Computed values

| Compound | System | Theory | Remark | Shortest adsorbate–surface Cl–Zr distance [Å] | Shortest adsorbate–surface Cl–O distance [Å] | Length of the shortest O-H···Cl H-bond, measured from the surface H atom to the acceptor [Å] | Largest Δd(Cl-Cl) on adsorption [Å] |
|---|---|---|---|---|---|---|---|
| Cl2 adsorbate on a hydroxylated monoclinic ZrO2(-111) surface with a bridging OH coverage of 4.5 per nm² | coverage 0.75 × 10¹⁴ cm⁻², molecular state | r2SCAN+rVV10 | at best metastable, as a reacted form is lower in r2SCAN+rVV10; a bond of the surface opens | 2.90 | 1.98 | 2.38 | 0.347 |